Crystal; Case; Method; qB(reacting Ru, TS) from Bader charge analysis [e]; qB(reacting C, TS) from Bader charge analysis [e]; qB(reacting H, TS) from Bader charge analysis [e]
clean Ru(0001); "reaction Hf(MeCp)2Me2 → C14H19Hf* + H* (by C-H scission; Hf(MeCp)2Me2 = dimethylbis(methylcyclopentadienyl)hafnium) at a full inhibitor layer of butanethiol (bound by BuSH → C4H9S* + ½ H2; 5.7 per nm²), less one molecule per cell,, 1.57 nm² cell"; r2SCAN+rVV10; 0.08; -0.13; -0.05